Computed values

formula & space group & experiment & method & remark & zone-center TO phonon frequency [cm-1] \\
\hline
CsCl-type TlBr & Pm-3m, cubic & zone-centre TO phonon = 43 cm⁻¹ (table mostly at 300 K) & PBE & too near zero to be told from an imaginary frequency & 16.7 \\
antimonselite (Sb2Se3) & - & - & r2SCAN+rVV10 & the highest polar mode's & 230 \\
cubic spinel CdCr2O4 & - & - & r2SCAN+U & the highest polar mode's & 597 \\
cubic ZnSe & - & zone-centre TO phonon = 208 cm⁻¹ (cubic) & PBEsol & - & 209 \\
BiTeI & P3m1 & - & r2SCAN & the highest polar mode's & 150 \\
perovskite RbCoF3 & - & - & revPBE & the highest polar mode's & 289 \\
B2 CsI & - & zone-centre TO phonon = 61.5 cm⁻¹ (CsCl type) & PBE & - & 46.5 \\
MgAl2O4 spinel & - & - & PBE & the highest polar mode's & 643 \\